First-principles data

formula & symmetry & functional & remark & highest phonon wavenumber at q = 0 (without LO–TO splitting) [1/cm] \\
\hline
(H$_{3}$O)LiSeO$_{4}$ & P1, No. 1 & DFT-r2SCAN & without LO-TO splitting & 2921 \\
cesium yttrium zinc telluride CsYZnTe$_{3}$ & Cmcm, No. 63 & r²SCAN+rVV10 & without LO-TO splitting & 198 \\